{"compound": "silver zinc chromium selenide AgZnCr4Se8", "space_group": "F-43m", "method": "r2SCAN", "remark": "without LO-TO splitting", "highest zone-center phonon [cm⁻¹]": 282}